DFT results

We ran DFT-HSE06 on a vanadium atom occupying a silicon lattice site neighboring a magnesium atom occupying a silicon lattice site in 4H-SiC (4H polytype, charge 0, spin 1/2, on the hexagonal site of Si and the quasi-cubic site of Si, about C1 symmetry, nucleus: C with 4 Si at 1.88 to 1.90 Å, 2.89 Å from the atom with the most spin) and found that its carbon-13 contact hyperfine coupling is 12.6 MHz, its axial component b of the carbon-13 hyperfine tensor (A∥ = a + 2b) is 9.40 MHz, its spin-up minus spin-down electron count in the atom's Voronoi cell is 0.082 electrons, its integrated s spin density inside the atomic PAW sphere is 0.003 electrons and its p-orbital spin population in the atom's PAW sphere is 0.051 electrons.
When Os_C in C (#227) (charge +1, spin 1/2, about D2d symmetry, nucleus: C with 3 C at 1.51 to 1.52 Å and 1 Os at 1.83 Å, 1.83 Å from the atom with the most spin, mean of 4 alike) is calculated with DFT-HSE06, the carbon-13 contact hyperfine coupling is -14.9 MHz, the axial component b of the carbon-13 hyperfine tensor (A∥ = a + 2b) is 1.26 MHz, the spin-up minus spin-down electron count in the atom's Voronoi cell is 0.011 electrons, the integrated s spin density inside the atomic PAW sphere is -0.002 electrons and the p-orbital spin population in the atom's PAW sphere is -0.010 electrons.
When the Y_Hf-C_O associate in monoclinic HfO2 (#14) (charge 0, spin 1/2, on the O site with 3 Hf at a mean 2.08 Å, about C1 symmetry, nucleus: C with 1 O at 1.47 Å, 2 Hf at 2.14 to 2.23 Å and 1 Y at 2.83 Å, part of the defect and with the most spin) is calculated with PBEsol on HSE06 geometries, the carbon-13 contact hyperfine coupling is 59.5 MHz, the axial component b of the carbon-13 hyperfine tensor (A∥ = a + 2b) is 58.5 MHz and the spin-up minus spin-down electron count in the atom's Voronoi cell is 0.660 electrons.